DFT results

4H-SiC (space group P63mc), vacancy–Ge defect pair (V_{C}–Ge_{Si}), 4H polytype, charge +1, spin 1/2, on the hexagonal site of Si and the quasi-cubic site of C, about Cs symmetry, nucleus: C with 3 Si at 1.87 to 1.88 Å and 1 Ge at 1.95 Å, 3.75 Å from the atom with the most spin, mean of 2 alike by DFT-HSE06 → isotropic ¹³C hyperfine coupling a 23.1 MHz, axial ¹³C hyperfine coupling b (A∥ = a + 2b) 4.01 MHz, net spin on the atom (in its Voronoi cell) 0.042 electrons, net s spin on the atom (in its PAW sphere) 0.004 electrons, net p spin on the atom (in its PAW sphere) 0.021 electrons
diamond (C), substitutional O, charge +1, spin 1/2, about C3v symmetry, nucleus: C with 4 C at 1.53 to 1.54 Å, 3.71 Å from the atom with the most spin, mean of 3 alike by DFT-HSE06 → isotropic ¹³C hyperfine coupling a 10.9 MHz, axial ¹³C hyperfine coupling b (A∥ = a + 2b) 1.41 MHz, net spin on the atom (in its Voronoi cell) 0.010 electrons, net s spin on the atom (in its PAW sphere) 0.002 electrons, net p spin on the atom (in its PAW sphere) 0.005 electrons
α-quartz SiO2 (space group P3221), C on Si's site, charge +1, spin 1/2, about C1 symmetry, nucleus: C with 3 O at 1.27 to 1.28 Å, part of the defect, 2.48 Å from the atom with the most spin by DFT-HSE06 → isotropic ¹³C hyperfine coupling a 0.09 MHz, axial ¹³C hyperfine coupling b (A∥ = a + 2b) 1.05 MHz, net spin on the atom (in its Voronoi cell) -0.001 electrons